| formula | space group | case | method | result |
|---|---|---|---|---|
| Y₈Bi₂Te₃S₃ | No. 12 | - | r²SCAN | density of states within about 0.4 eV of the Fermi energy 0.396 states/eV per atom; mixing energy relative to Y₄BiTe₃ and Y₄BiS₃ in the Cmmm structure 64.96 meV/atom |
| SrSiAs2O8 | - | (100) film, about 12 Å thick (on the ordered crystal's own axes) | optB88-vdW | workfunction 7.50 eV |
| SrPb₂SnTe₄ | No. 123 | neutral Hᵢ, pure-element reservoirs, 32-atom supercell | r²SCAN | formation enthalpy 1.19 eV |
| Ta₂Ru₃ | No. 139 | (110) slab, 6.7 Å thick | GGA-PBEsol | calculated band gap 0.00 eV |